First-principles data

* Hg3CdH4Br4 (P1): PET-OMat-S (machine-learned potential) (remark: doubtful: the cell and its end members may not have kept one structure) energy of mixing from HgHBr and CdHBr in the P1 structure -21.71 meV/atom